Simulation summary

amorphous In-Zn-O with In:Zn = 5:1, O atom (bonded to 3 In and 1 Zn; 3.06 Å from the defect) at interstitial H (charge -1; as H on metal; nearest metals In at 1.8 Å, In at 2.1 Å, In at 2.8 Å, In at 3.1 Å and In at 3.2 Å) / LAK on r2SCAN geometries (remark: such values missed their lab check; a learned potential made the glass; usually not the lowest form at this charge) / quadrupole coupling C_Q of ¹⁷O 2.21 MHz
the reaction SiH2I2* → SiH2I* + I* on Co/Si-terminated CoSi(100) precovered with 2.6 acac per nm², 1.56 nm² cell, acac: acetylacetonate / harmonic transition-state theory on r2SCAN+rVV10//rev-vdW-DF2 (remark: the same calculation in rev-vdW-DF2 missed its lab check on clean surfaces' barriers; the slab's lower magnetic state isn't used) / log10 of the reaction probability per collision from the gas (300 °C, if the layer doesn't block it) 0.0
rearranged form of amorphous Si3N4 with NH2 and NH, then modified (added HCl: 6.9 per nm²), recoil ejection of SiCl2 from the surface, kick along the outward normal to the group SiCl2 as a whole, which has 2 Si-N bonds to the surface and whose Si lies 4.09 Å below the highest atom, 1.16 nm² cell at 0 K, one trajectory after a recoil of 28.07 eV, the departing fragment being the kicked atoms with any ligands that hung on them, less any that have broken away / r2SCAN molecular dynamics (remark: a learned potential made the glass) / kinetic energy of the departing fragment along the normal (at 7.3 fs) 25.95 eV / kinetic energy of the departing fragment along the normal (at 14.65 fs) 22.34 eV / kinetic energy of the departing fragment along the normal (at 22.08 fs) 18.96 eV / kinetic energy of the departing fragment along the normal (at 31.04 fs) 15.95 eV / kinetic energy of the departing fragment along the normal (at 40.45 fs) 14.17 eV / kinetic energy of the departing fragment along the normal (at 50.54 fs) 12.52 eV
SiO2 on the polar faces of 4H-SiC, C atom (bonded to 1 C at 1.57 Å and 3 Si at 1.92 to 1.94 Å; 1.7 Å from the defect's centre; 5.9 Å into the 4H-SiC from the interface at the C face (000-1) of 4H-SiC) at a Si vacancy (charge +1; spin moment 1 μB; 6.4 Å into the 4H-SiC from the interface at the C face (000-1) of 4H-SiC) in a stack / PBEsol ΔSCF on HSE06 geometries (remark: atoms' shifts narrowly missed their lab check; one small model of the interface; the mean of any spin-split line; atoms move off their sites) / core-level C 1s binding-energy shift (relative to the mean line inside the 4H-SiC without the defect) 1.06 eV
Al2O3 on In-terminated InP(001), In dangling bond (backed by two P and one O) (charge 0; spin moment 1 μB; 0.4 Å into the InP from the interface; nearest its centre are In at 0.0 Å, O at 2.2 Å and P at 2.6 Å) in a stack / PBEsol on HSE06 geometries (remark: atoms' shifts narrowly missed their lab check; one small model of the interface) / initial-state O 1s binding-energy shift caused by the defect (one atom 3.8 Å from the defect's centre) 0.08 eV / initial-state In 3d binding-energy shift caused by the defect (one atom 3.9 Å from the defect's centre) -0.06 eV / initial-state O 1s binding-energy shift caused by the defect (mean over 2 atoms 4.0 Å from the defect's centre) 0.01 eV / initial-state Al 2p binding-energy shift caused by the defect (one atom 4.1 Å from the defect's centre) 0.04 eV / initial-state In 3d binding-energy shift caused by the defect (mean over 2 atoms 4.2 Å from the defect's centre) 0.00 eV / initial-state In 3d binding-energy shift caused by the defect (mean over 3 atoms 4.3 Å from the defect's centre) 0.00 eV
monoclinic Ga2O3, S(O) defect, charge +1, spin 1/2, on the O site with 3 Ga at a mean 1.91 Å, about C1 symmetry, nucleus: Ga with 5 O at 1.92 to 2.12 Å and 1 S at 2.32 Å, 2.32 Å from the atom with the most spin / HSE (remark: this charge is never the stable one; the sign means little, as η is near 1) / quadrupole coupling eQVzz/h of ⁶⁹Ga 8.78 MHz / field-gradient asymmetry η 0.96
Fe_n cluster (n = 6) adsorbed on a 1T-phase PtSe2 monolayer, unreacted with the surface / r2SCAN+rVV10 (remark: this method missed its lab check; a larger cell may hold a lower, longer shape; rests on an intact structure that is metastable against reacting with the surface; the flat form may be barely stable, or a saddle; the flat form isn't level) / energy of the heaped or upright form less the flat-lying form -0.19 eV
non-crystalline In–Ga–Zn oxide with [In]:[Ga]:[Zn] = 2:3:1, O atom (bonded to 1 In and 2 Ga; 2.74 Å from the defect) (the lower in coupling of 2 such) at interstitial H (charge -1; as H on metal; nearest metals In at 1.9 Å, In at 2.0 Å, Ga at 3.0 Å, Ga at 3.2 Å and In at 3.4 Å) / LAK on r2SCAN geometries (remark: such values missed their lab check; a learned potential made the glass; the structure isn't a minimum in HSE06; usually not the lowest form at this charge) / quadrupole coupling C_Q of ¹⁷O 3.59 MHz
HfZrO4 (Pc), Sc(Hf)–H(i) center, polar orthorhombic phase, Hf and Zr in alternate (001) planes, charge +1, spin 1/2, about C1 symmetry, nucleus: O with 1 Hf at 2.03 Å, 1 Sc at 2.11 Å and 1 Zr at 2.16 Å, 2.65 Å from the atom with the most spin / DD-PBE0 on HSE06 geometries / isotropic ¹⁷O hyperfine coupling a -8.82 MHz / axial ¹⁷O hyperfine coupling b (A∥ = a + 2b) -10.7 MHz / net spin on the atom (in its Voronoi cell) 0.061 electrons
H/Si(100)-(2×1) (1 ML, one H per dimer atom), Ni atom (in C5H5Ni; bonded to 5 C, and to 3 Si of the surface) of the adsorbed product of the step Si-H* + NiCp2 → Si-Ni(C5H5)* + CpH, coverage 0.85 per nm² / HSE06 ΔSCF on r2SCAN+rVV10 geometries (remark: its lab check passed, but had no case like this; its calibration, in a metal, may not carry over; the product may have lower forms; less sure for a transition metal in a compound) / core-level Ni 2p3/2 binding energy (from the vacuum level of the adsorbate-free surface, calibrated to one measured line) 858.31 eV
monoclinic HfO2 (P21/c), Mg on Hf's site next to S on O's site, charge +1, spin 1/2, on the O site with 3 Hf at a mean 2.08 Å, about C1 symmetry, nucleus: Mg with 6 O at 2.00 to 2.47 Å and 1 S at 2.43 Å, part of the defect, 2.43 Å from the atom with the most spin / r2SCAN on HSE06 geometries (remark: this charge is never the stable one) / net spin on the atom (in its Voronoi cell) -0.002 electrons
amorphous La2Si2O7, reaction La-O + H2S → La-SH + H-O of one molecule with one La-O bond, at one 2.64 Å bond picked for a low transition state and for a low product, with the attacked La bonded to 9 O, and the leaving O to 3 La at angles of 95° and 138° to the bond / r2SCAN+rVV10 (remark: not checked against measurements; a learned potential made the glass; other bonds change too; the search is unsure in glasses with a metal) / energy of the molecule beside the bond before it reacts (relative to the free gas and the empty glass) -0.66 eV
O diffusion along the coincident-site Ir(111)/TaN(0001) heterointerface (Ta-terminated, WC-type TaN), matched at 16:13 surface cells, rotated by 13.9°, TaN strained by 2.7% and 2.7% / RPBE (remark: the same calculation in r2SCAN missed its lab check; an idealized interface) / energy of the substitutional O above the most stable state of O there 1.10 eV / energy of the interstitial O above the most stable state of O there 0.00 eV
the reaction SiHN(C(CH3)(NCH(CH3)2))(CH(CH3)2)* → SiN(C(CH3)(NCH(CH3)2))(CH(CH3)2)* + H* on Ni/Si-terminated NiSi(010) (axes b < a < c) / harmonic transition-state theory on rev-vdW-DF2 (remark: this method missed its lab check on barriers; the surface itself rearranges) / log10 of the backward rate constant in s⁻¹ (300 °C, per site at unit coverages) 3.6
a-In2O3, O atom (bonded to 4 In; 3.96 Å from the defect) at interstitial H (charge -1; as a hydroxyl; nearest metals In at 2.6 Å, In at 2.7 Å, In at 2.8 Å, In at 2.8 Å and In at 2.9 Å) / HSE06 on r2SCAN geometries (remark: such values missed their lab check; a learned potential made the glass; metals trap two of the electrons, and in HSE06 such forms are almost never as stable as charge +1; includes a lasting rearrangement of the glass; the sign means little, as η is near 1) / quadrupole coupling C_Q of ¹⁷O 1.68 MHz
surface reaction CH3OH(ad) → CH3O(ad) + H(ad) on ethylbenzene-modified Mo(321) (1.2 molecules nm⁻²), 1.67 nm² cell, PhEt: ethylbenzene / RPBE//rev-vdW-DF2 (remark: not checked against measurements) / reaction energy (each species adsorbed separately) -1.79 eV
tetragonal SrTiO3, Ir(Ti) defect, charge 0, spin 1/2, about C1 symmetry, nucleus: O with 2 Ti at 1.89 to 2.03 Å and 2 Sr at 2.67 to 2.69 Å, 4.26 Å from the atom with the most spin / HSE (remark: some of the distortion may be the host's own) / isotropic ¹⁷O hyperfine coupling a -1.14 MHz / axial ¹⁷O hyperfine coupling b (A∥ = a + 2b) -1.24 MHz / quadrupole coupling eQVzz/h of ¹⁷O -1.07 MHz / field-gradient asymmetry η 0.06 / net spin on the atom (in its Voronoi cell) 0.007 electrons / net p spin on the atom (in its PAW sphere) 0.006 electrons
bare α-Al2O3(0001), surface O atom (bonded to 5 Al; 2.2 Å below the adsorbate-free surface's top heavy atom; one of 2 alike) beside the adsorbed product of the step SiH3* → SiH2* + H* (earlier: SiH3(NiPr2) dissociates at its bond to NiPr2), coverage 0.73 per nm² / PBEsol ΔSCF on r2SCAN+rVV10 geometries (remark: its lab check passed, but had no case like this; the product may have lower forms) / core-level O 1s binding energy (from the vacuum level of the adsorbate-free surface, calibrated to one measured line) 535.75 eV / core-level O 1s binding-energy shift (relative to the substrate's own line) 0.28 eV
orthorhombic Mo2C (Pbcn), Li(i) migration, axes a < c < b / r²SCAN / Bader charge of Li (at the transition state) 0.77 e / magnetic moment of Li (at the transition state) 0 μB / relaxation volume (at the transition state) 8.8 Å³ / shortest Li-C distance (at the transition state) 1.95 Å / shortest Li-Mo distance (at the transition state) 2.12 Å
low-density a-SiO2, reaction Si-O + NH3 → Si-NH2 + H-O of one molecule with one Si-O bond, at one 1.63 Å bond picked for a low transition state and for a low product, with the attacked Si bonded to 4 O, and the leaving O to 2 Si at an angle of 160° to the bond / r2SCAN+rVV10 (remark: this method missed its lab check on reaction energies; the glass is a bond-switching model) / reaction energy (from the free gas and the empty glass, negative if favourable) -0.17 eV
magnesium-doped SiGe (F-43m) with a dopant concentration of 7.3×10²⁰ atoms/cm³ (3.12% of the silicon replaced), ordered alloy, periodic array of neutral dopants, at the undoped r2SCAN lattice, no spin-orbit coupling / TASK on r2SCAN geometries (remark: the same calculation in HSE06 missed its lab check) / computed change in the band gap on doping (between the host-like band edges) -0.207 eV
amorphous In-Ga oxide (In:Ga = 2:1), O atom (bonded to 3 In and 1 Ga at 1.94 to 2.35 Å), defect-free, quenched sample 7 / LAK on r2SCAN geometries (remark: such values missed their lab check; a learned potential made the glass) / quadrupole coupling C_Q of ¹⁷O 3.29 MHz
CH3CH2I* → CH3CHI* + H* on Ru(0001) already carrying 9.8 × 10¹⁴ CO/cm², 1.02 nm² cell / harmonic transition-state theory on optB88-vdW//rev-vdW-DF2 (remark: the same calculation in rev-vdW-DF2 missed its lab check on clean surfaces' barriers; further bonds break past the saddle) / log10 of the forward rate constant in s⁻¹ (200 °C) -0.6 / log10 of the forward rate constant in s⁻¹ (300 °C) 1.6 / log10 of the forward rate constant in s⁻¹ (400 °C) 3.1
hexagonal Zr (P6_3/mmc), vacancy-mediated migration of Zn, on Zr's site, paired with a vacancy of Zr / PBEsol on r2SCAN geometries (remark: the same calculation in r2SCAN missed its lab check on differences between solutes) / activation energy of diffusion with equilibrium vacancies 3.03 eV / activation energy of diffusion at a fixed vacancy concentration 0.85 eV